Simulation summary

Task: estimate the G0W0 with spin-orbit coupling result for orthorhombic NbMg₂Na₃O₆ (space group Fddd).
Answer: calculated band gap 6.39 eV

Q: What does G0W0 with spin-orbit coupling give for Cd(OH)F (space group P-3m1)?
A: The calculated band gap is 4.88 eV.

Task: estimate the DFT-HSE06 result for tetragonal Zn₄Se₃Br₂ (space group I4̄m2).
Answer: calculated band gap 2.97 eV

Q: What does DFT-HSE06 give for tetragonal CaBa₂H₂O₂ (space group I4/mmm)?
A: The calculated band gap is 4.15 eV.

Q: What does DFT-HSE06 give for tetragonal GeS₂ (space group P4₂/nmc)?
A: The calculated band gap is 2.51 eV.
Measurements on GeS2 (amorphous) find an optical gap of 3.07 eV.

Task: estimate the DFT-r2SCAN result for monoclinic AlCuP₄ (space group P2₁/c).
Answer: calculated band gap 0.00 eV

Q: What does TASK give for monoclinic AlNa₃Te₃ (space group P2₁/c)?
A: The calculated band gap is 3.64 eV.

Task: estimate the r2SCAN+rVV10 result for PtGaSe (space group P213).
Answer: calculated band gap 0.00 eV

Q: What does DFT-HSE06 give for tetragonal Al₂MnTe₄ (space group I4̄2m)?
A: The calculated band gap is 2.09 eV.

Q: What does DFT-HSE06 give for rhombohedral AlGeS (space group R3̄m)?
A: The calculated band gap is 0.97 eV.

Task: estimate the r2SCANh result for triclinic Ca₁₆AuTi₁₅O₄₈ (space group P1).
Answer: calculated band gap 1.67 eV

Q: What does DFT-HSE06 give for CuAlSe2 (space group Pmc21)?
A: The calculated band gap is 2.08 eV.
In experiments on CuAlSe2 (chalcopyrite, I-42d), the band gap is 2.7 eV (direct).